Calculated properties

AlAuScZn, film, in (110) orientation,, slab thickness of about 9 Å / rMS-RPBEl / density of states within about 0.2 eV of the Fermi level 0.437 states/eV per atom
Al₄PtRu₃ in R3̄m, (112̄0) face, thickness t = 4.2 Å / DFT-PBEsol / density of states within about 0.2 eV of the Fermi level 1.439 states/eV per atom
Mg4AgCu in I422, (100) surface, 16.2 Å film / DFT-r2SCAN / density of states within about 0.2 eV of the Fermi level 0.379 states/eV per atom
Ba₄InZn₂ in R3̄m / HISS / density of states within about 0.2 eV of the Fermi level 0.735 states/eV per atom
Bi₂GaIn₆ in C2/m, (001) face, thickness t = 7.9 Å / DFT-HSE06 / density of states within about 0.2 eV of the Fermi level 0.373 states/eV per atom
FeNiPt₂ in I4̄m2, (100) face, thickness t = 5.6 Å / DFT-PBEsol / density of states within about 0.2 eV of the Fermi level 1.238 states/eV per atom / largest spin moment on one atom 3.199 μB
Ag₂Au₃Sn₃ in P6₃/mcm, (101̄1) face, thickness t = 11.2 Å / HISS / density of states within about 0.2 eV of the Fermi level 0.257 states/eV per atom
AlZn in P4/mmm, (110) face, thickness t = 7.9 Å / SOGGA (remark: doubtful) / density of states within about 0.2 eV of the Fermi level 0.328 states/eV per atom
MgN₅Ti₄ in Immm, (001) face, thickness t = 22.4 Å / DFT-r2SCAN / density of states within about 0.2 eV of the Fermi level 0.370 states/eV per atom
C₅HfNb₂Ta₂ in C2/m, (001) face, thickness t = 10.0 Å / DFT-HSE06 / density of states within about 0.2 eV of the Fermi level 0.208 states/eV per atom
AuBaSn, film, in (100) orientation,, approximately 10 Å thick, indexed in the ordered unit cell, with Ge on the outermost Sn sites / DFT-r2SCAN / density of states within about 0.2 eV of the Fermi level 0.337 states/eV per atom
ordered Hf₀.₅Zr₂.₅In₂ in P4/mmm, (110) face, thickness t = 6.6 Å / DFT-HSE06 / density of states within about 0.2 eV of the Fermi level 0.871 states/eV per atom
RuCuZn2, (110) film, about 8 Å thick / AM05 / density of states within about 0.2 eV of the Fermi level 0.499 states/eV per atom
Co₂Fe₃NiPt₄ in Pmm2, (110) face, thickness t = 4.3 Å / DFT-HSE06 / density of states within about 0.2 eV of the Fermi level 0.275 states/eV per atom / spin polarisation near the Fermi level 9.40 % / largest spin moment on one atom 3.515 μB
AsAu₂Ba₂Sn in P6̄m2, (112̄0) face, thickness t = 9.2 Å / DFT-PBEsol / density of states within about 0.2 eV of the Fermi level 0.642 states/eV per atom
Ga₂IrRuSr in I4̄m2, (100) face, thickness t = 12.7 Å / r2SCAN+SOC / density of states within about 0.2 eV of the Fermi level 0.624 states/eV per atom
NbPd₂ in I4/mmm, (110) face, thickness t = 9.4 Å / LDA (VWN) / density of states within about 0.2 eV of the Fermi level 0.817 states/eV per atom
MoV₄ in R3̄m, (0001) face, thickness t = 8.7 Å / vdW-DF2 / density of states within about 0.2 eV of the Fermi level 1.434 states/eV per atom
Ba2VO4 in I4/mmm, (001) surface, 19.9 Å film / DFT (LDA) / density of states within about 0.2 eV of the Fermi level 0.406 states/eV per atom / spin polarisation near the Fermi level 81.11 % / largest spin moment on one atom 0.652 μB
Ti8Nb in I4/mmm, (110) surface, 12.3 Å film / DFT-r2SCAN / density of states within about 0.2 eV of the Fermi level 1.854 states/eV per atom
MgTiZn in P4/nmm, (100) surface, 7.9 Å film / MS-B86bl / density of states within about 0.2 eV of the Fermi level 0.777 states/eV per atom
Sc₃Sn in Pm3̄m, (111) face, thickness t = 10.3 Å / DFT-r2SCAN / density of states within about 0.2 eV of the Fermi level 1.748 states/eV per atom
RhNi3, (100) film, about 8 Å thick ({0001} on the underlying hexagonal axes) / DFT-r2SCAN / density of states within about 0.2 eV of the Fermi level 1.220 states/eV per atom / spin polarisation near the Fermi level -75.46 % / largest spin moment on one atom 0.996 μB
Al₄NiPt₂ in R3̄m / vdW-DF3-opt2 / density of states within about 0.2 eV of the Fermi level 0.398 states/eV per atom